First-principles data

* the gas-phase dissociative ionization e⁻ + W(tBu)Cl5 → WCl5 + tBu⁺ + 2 e⁻: B2GP-PLYP-D3(BJ)//ωB97X-D3(BJ) (remark: not checked against measurements) thermochemical onset at 0 K 7.59 eV
* gas-phase ligand exchange between WOF₄ and BH₃ to form WH(O)F₃ and BH₂F: ωB97X-D3(BJ) entropy change at 298 K and 1 bar from the separated reactants to the singlet activated complex of step 2 of 2 -115.0 J/(mol K), ΔZPVE (TS minus isolated reactants, singlet PES, step 2 of 2) 8.0 kJ/mol
* amorphous HfO₂ film surface with an areal OH density of 6.7/nm², ethanethiol adsorbed, 1.19 nm² supercell: r2SCAN+rVV10 (remark: not checked against measurements; one patch of a glass that a learned potential made) E_ads of the molecule (negative = bound) -0.96 eV
* SiC (P6₃mc), 4H polytype, [0001] uniaxial compression, all other stress components zero: r2SCAN elastic strain energy per atom under a compressive strain of 12% 293.9 meV per atom, elastic strain energy per atom under a compressive strain of 14% 400.9 meV per atom, elastic strain energy per atom under a compressive strain of 16% 521.1 meV per atom, elastic strain energy per atom under a compressive strain of 18% 650.6 meV per atom, elastic strain energy per atom under a compressive strain of 20% 785.5 meV per atom, elastic strain energy per atom under a compressive strain of 21% 854.0 meV per atom
* scandium-doped wurtzite AlN (33.3% of cation sites), (0001) layer, -3% biaxial strain, one quasi-random Al₃₂Sc₁₆N₄₈ structure, lowest polarization-inversion path found with no constraint on the path, 48 formula units: r2SCAN+rVV10 (remark: not checked against measurements) polarisation switching barrier 68.8 meV per formula unit
* TiI4 adsorbed on Si-terminated TiSi(210) (axes b < c < a): detailed balance with unit sticking on RPBE//rev-vdW-DF2 (remark: the same calculation in rev-vdW-DF2 missed its lab check on binding energies) log10 of the desorption rate constant in s⁻¹ at 200 °C 7.2, log10 of the desorption rate constant in s⁻¹ at 300 °C 9.0, log10 of the desorption rate constant in s⁻¹ at 400 °C 10.2
* the product complex of the gas-phase reaction Al(CH3CH(CH3)O)(CH3)2 + SiH(NH2)3 → AlH(CH3CH(CH3)O)(CH3) + Si(CH3)(NH2)3, singlet; second reactant: a molecular model of a hydride on nitride; surface modeled: silicon nitride: ωB97X-D3(BJ) Al-C bond length (bond that breaks during the reaction) 3.62 Å, Mayer bond order of the Al–C bond broken in the reaction 0.00, Si-H bond length (bond that breaks during the reaction) 3.90 Å, Mayer bond order of the Si–H bond broken in the reaction 0.00, separation of the aluminum and hydrogen atoms between which the reaction forms a bond 1.61 Å, Al-H MBO (bond formed on reaction) 0.98
* ScAl₃ (Pm-3m), iridium diffusion by exchange with a vacancy, Al-site substitutional–vacancy pair, vacancy also on the Al site: r2SCAN Bader charge on Ir at the saddle point -3.37 e, μ(Ir) at the transition state 0.0 μB, relaxation volume at the saddle point 0.9 Å³, d_min(Ir-Al) at the TS 2.44 Å, d_min(Ir-Sc) at the TS 2.93 Å
* ZrHfO₄ (Pc), C_O–V_O complex, polar orthorhombic phase, Hf and Zr in alternate (001) planes, charge +3, spin 1/2, on the O site with 1 Hf and 2 Zr at a mean 2.11 Å and the O site with 2 Hf and 1 Zr at a mean 2.11 Å, about C1 symmetry, nucleus: Zr with 6 O at 2.04 to 2.28 Å and 1 C at 2.27 Å, 2.27 Å from the atom with the most spin: PBEsol on HSE06 geometries (remark: the isotropic part lacks core polarization) axial hyperfine parameter b of ⁹¹Zr (defined by A∥ = a + 2b) -7.34 MHz
* rutile (TiO₂), vanadium substitutional on titanium: HSE06 nearest-neighbour V–O distance, charge state -3 1.99 Å, V off-site displacement, q = -3 0.00 Å
* non-crystalline In–Ga–Zn oxide with [In]:[Ga]:[Zn] = 5:1:6, 6 Ga atoms, melt-quench model no. 3, without defects: HSE06 on r2SCAN geometries (remark: such values missed their lab check; a learned potential made the glass) site-averaged absolute value of C_Q for ⁷¹Ga (all Ga sites) 18.3 MHz, magnitude of the ⁷¹Ga quadrupole coupling constant C_Q averaged over the 5 atoms with 4 O nearest neighbors 19.3 MHz
* ZnGaInO₄ (P2/m), Al_Zn–Oᵢ complex, Ga and Zn ordered in rows, charge +1, C1 symmetry, local vibrational mode: the 2nd highest of 4, an asymmetric Ga-O-Al stretch: PBEsol at r2SCAN's lattice (remark: its lab check passed, but had no case like this; may lie within the host's longitudinal optical band) harmonic frequency 711 cm⁻¹
* bare Ru(0001) surface versus a methylated amorphous SiO₂ surface used to model SiOCH, with 2.8 Si-CH₃ and 1.4 OH per nm², initial uptake of (1-ethyl-1,4-cyclohexadiene)(ethylbenzene)ruthenium after the inhibitor bis(dimethylamino)dimethylsilane (100 Pa; a full layer wherever it stays), 10 Pa precursor partial pressure: transition-state theory on optB88-vdW//r2SCAN+rVV10 (no better than guessing on published processes) (remark: r2SCAN+rVV10 missed its lab check on sticking probabilities; first steps on ideal surfaces, not a film's selectivity; one patch of a glass that a learned potential made; the limits are for a further step that takes 1 s or no time; the slab may have a lower form; this approach missed its lab check on selectivity; uptake on Ru(0001) is rough; uptake on SiOCH may be too low) lower limit of the common logarithm of the Ru(0001)-to-SiOCH uptake-rate ratio at 250 °C -7.7, lower limit of the common logarithm of the Ru(0001)-to-SiOCH uptake-rate ratio at 350 °C -6.1, upper limit of log10(R_Ru(0001)/R_SiOCH) for uptake at 250 °C -5.4, upper limit of log10(R_Ru(0001)/R_SiOCH) for uptake at 350 °C -2.0
* adlayer of Cp on Si-terminated HfSi(210) (axes b < c < a), surface cell area 2.14 nm²: rev-vdW-DF2 (remark: at best metastable in rev-vdW-DF2; a forced packing, past saturation; lies above a mixture of thinner and denser layers in rev-vdW-DF2) eΦ at an adsorbate coverage of 4.2 per nm² 4.33 eV, Bader net charge per adsorbed species (mean) at 4.2/nm² -0.55 e
* gas-phase reaction InMe2(NiPr2) → InMe2(NHiPr) + propene: transition-state theory on ωB97M-V//PBE0-D3(BJ) (remark: not checked against measurements) log10 k∞ (s⁻¹) at 200 °C -16.8, log10 k∞ (s⁻¹) at 300 °C -11.5, log10 k∞ (s⁻¹) at 400 °C -7.7
* surface-hydroxylated α-Al₂O₃(0001) with bridge-bonded OH at an areal density of 15.3 nm⁻², band of the Mo-O stretch of O bonded to two Al and Mo (mixed with the skeletal bend at Al bonded to six O; one mode per cell) at the reacting site after the step O-H* + MoOCl4 → O-MoOCl3* + HCl, cell area 1.4 nm²: r2SCAN+rVV10 (remark: not checked against measurements; the product may have lower forms; less sure, as it couples to atoms that were held) per-cell infrared absorption intensity for light polarized normal to the surface 89 km/mol